Computed values

PtSi (011) on top of Ti3Al (10-10) by r2SCAN+rVV10 → ideal work of separation 3.53 J/m², shortest film–substrate distance 2.36 Å, Φ(PtSi) − Φ(Ti3Al) 1.48 eV